- OH-terminated a-SiO₂, 4.1 OH/nm², etch step (*O)2SiF(OH) + HF(g) + HF(g) → (*O)SiF2(OH) + *OH + HF(g) (HF breaking the Si-O back bond, with a second HF as the proton's relay), at a site where one Si atom starts bonded to F at 1.59, O at 1.59, O at 1.61, O at 1.63 Å, 1.45 nm² cell: ωB97M-V//r2SCAN+rVV10 with a CCSD(T) cluster correction (remark: not checked against measurements; a better way to the gas may need less; one patch of a glass that a learned potential made; one site of one small amorphous model; the reference surface relaxed to a lower form; the surface is metastable, as it has a lower form) desorption energy of the gaseous product 0.64 eV